DFT results

MgZnI4 (P2/m), sheet, 1 layer
functional: PET-OMAD-S+D3(BJ) (machine-learned potential)
formation enthalpy: -1.0 eV atom⁻¹

Sn3SSe2 (P-3m1)
functional: PBE
remark: doubtful: it includes the strain energy of another functional's geometry
formation enthalpy: -0.4 eV atom⁻¹

SnSiO4 (C2221)
functional: PBE
formation enthalpy: -2.0 eV atom⁻¹

GeBi2Te4 (R-3m)
functional: PBEsol
remark: doubtful: it includes the strain energy of another functional's geometry
formation enthalpy: -0.2 eV atom⁻¹
observed: formation enthalpy -114 kJ/mol